According to vdW-DF2, NH2 adsorbed on bare Ru(10-10) (coverage 1.09 per nm², intact) has a shortest bond from adsorbate N to surface Ru of 2.15 angstrom.